{"compound": "low-density non-crystalline InGaZnO4 (mass density 5.53 g/cm³)", "system": "In atom (neighbours O at 2.02, 2.11, 2.12, 2.13 and 2.21 Å; nearest metal Ga at 3.01 Å; 2.69 Å from the defect) at interstitial H (charge 0; as H on metal; nearest metals In at 2.1 Å, In at 2.7 Å, In at 2.8 Å, Zn at 3.0 Å and In at 3.4 Å)", "method": "LAK on r2SCAN geometries", "remark": "a learned potential made the glass; the isotropic part lacks core polarization; this form is never the stable one in HSE06", "isotropic hyperfine interaction with the indium-115 nucleus [MHz]": -118, "smallest-magnitude principal value of the ¹¹⁵In hyperfine tensor [MHz]": -114, "principal value of A(¹¹⁵In) with the second-largest magnitude [MHz]": -116, "principal value of A(¹¹⁵In) with the largest magnitude [MHz]": -125}
{"compound": "three-step thermal CoSi ALD (Co(iPr-dad)2 → Si2Cl6 → H2) on the (100) face of CoSi terminated by both Co and Si", "system": "doses: 10 Pa for 2 s then 100 Pa for 10 s then 100 Pa for 10 s, with 5 s purges, iPr-dad: 1,4-diisopropyl-1,4-diazabutadiene", "method": "a mean-field microkinetic model on RPBE//rev-vdW-DF2 (worse than guessing on published processes)", "remark": "this model missed its lab check; growth from the precursor alone may be false; the model has no sink for the precursor's carbon, so any that stays limits growth; some by-products' volatility is assumed; no growth of CoSi; that may be false, as this functional puts deposition too far uphill", "net Co atom uptake per ALD cycle at 400 °C [atoms/nm²]": 0.00, "net Si atom uptake per ALD cycle at 400 °C [atoms/nm²]": 0.00}
{"compound": "ferroelectric orthorhombic HfO2", "system": "copper at an interstitial site, at the global minimum of its migration energy profile", "method": "r2SCAN meta-GGA", "remark": "not checked against measurements", "relaxation volume (charge state +2, electron reservoir at the VBM) [Å3]": 11.0, "relaxation volume in charge state +2 with the Fermi level at the conduction band minimum [Å3]": 14.6}
{"compound": "single Ru adatom on a coherently strained Nb bilayer on a substrate of W(110)", "method": "RPBE", "remark": "the same calculation in r2SCAN+rVV10 missed its lab check on metal adatoms; the added element's arrangement is assumed", "Eb of the adatom relative to the free atom (negative = bound) [eV]": -5.483}
{"compound": "substitutional B at a site 1.2 Å below the Cu(110) surface", "system": "off-site relaxation of B", "method": "r2SCAN+rVV10 on rescaled rev-vdW-DF2 geometries", "remark": "the same calculation in rev-vdW-DF2 missed its lab check on pure metals; a whole plane shifted sideways, so it may depend on the slab's size", "substitutional impurity formation energy (μ_B set by gaseous BH3 minus 3/2 H2, μ_Cu by bulk solid Cu) [eV]": 0.30}
{"compound": "gaseous AgF2⁺", "system": "triplet, cation of: silver difluoride", "method": "PBE0-D3(BJ)//ωB97X-D3(BJ)", "remark": "the singlet is spin-contaminated, so the true gap is probably about twice this; a ground state's spin is unsure", "singlet–triplet splitting ΔEST (singlet minus triplet, no ZPE) [eV]": 0.01}
{"compound": "Si(111) with a monolayer of H (one on each outermost Si atom)", "system": "etch step (*Si)GeHCl2 + HF(g) + H2O(g) → *SiH + GeHCl2F(g) + H2O(g) (HF breaking the last Ge-Si back bond, with H2O as the proton's relay), 1.15 nm² surface cell", "method": "HSE06-D3(BJ)//r2SCAN+rVV10 with a ωB97M-V cluster correction", "remark": "r2SCAN+rVV10 missed its lab check on barriers", "barrier height ΔE‡ above the adsorbed pre-reaction complex [eV]": 2.34, "saddle-point energy relative to the separated-reactant asymptote [eV]": 1.58, "backward barrier from the surface-bound products [eV]": 1.99}
{"compound": "Mo(CO)2 adsorbed on Mo(110)", "method": "rev-vdW-DF2", "shortest bond from adsorbate Mo to surface Mo [Å]": 2.44, "shortest C-Mo distance (adsorbate C, surface Mo) [Å]": 2.12, "shortest O-Mo distance (adsorbate O, surface Mo) [Å]": 2.08, "Mo–C bond distance in the adsorbate [Å]": 2.10, "C–O bond distance in the adsorbate [Å]": 1.31}
{"compound": "NH2NH(ads) → NHNH(ads) + H(ads) on the Ir(211) surface", "method": "rev-vdW-DF2", "remark": "not checked against measurements", "energy change of the surface reaction, each species adsorbed on its own [eV]": -0.61}
{"compound": "amorphous oxide with a metal composition of In:Ga:Zn = 1:4:1", "system": "O atom (neighbours Ga at 1.86 Å (which has 5 O), Ga at 1.93 Å (4 O), Ga at 1.99 Å (4 O), Zn at 2.38 Å (5 O); 2.2 Å from the defect) at an O vacancy holding one H (charge +1; as H on metal; the missing O was bonded to 3 Ga; nearest metals Ga at 1.8 Å, Ga at 2.0 Å, Ga at 2.2 Å, Ga at 3.1 Å and Zn at 3.1 Å)", "method": "r2SCAN meta-GGA", "remark": "not checked against measurements; a learned potential made the glass; without the cell's charged background, about 0.2 eV higher per unit of positive charge; with the core hole its sign may differ", "initial-state oxygen 1s core-electron binding energy minus its mean value in the film without defects [eV]": 1.13, "initial-state chemical shift of the O 1s XPS binding energy from the same atom's defect-free value [eV]": 0.77}
{"compound": "B substituting for one Si atom at a depth of 3.1 Å in Si-terminated PtSi(011)", "system": "b < a < c setting", "method": "BEEF-vdW on rescaled rev-vdW-DF2 geometries", "remark": "the same calculation in rev-vdW-DF2 missed its lab check on pure metals", "substitutional impurity formation energy (μ_B set by gaseous BH3 minus 3/2 H2, μ_Si by bulk solid Si) [eV]": 0.42, "segregation energy ΔE_seg referenced to a like site 5.1 Å beneath the surface (negative values favour this site) [eV]": -0.07}
{"compound": "Si2N2O", "space_group": "Cmc21", "system": "B on Si's site next to a vacancy of N, charge -1, spin 1/2, about C1 symmetry, nucleus: N with 3 Si at 1.71 to 1.83 Å, 3.2 Å from the atom with the most spin", "method": "DD-PBE0 on HSE06 geometries", "remark": "this charge is never the stable one", "isotropic hyperfine parameter A_iso of ¹⁴N [MHz]": 28.9, "b(¹⁴N) in A∥ = a + 2b [MHz]": 1.66, "e²Qq/h (¹⁴N) [MHz]": -2.36, "spin-up minus spin-down electron count in the atom's Voronoi cell [electrons]": 0.045}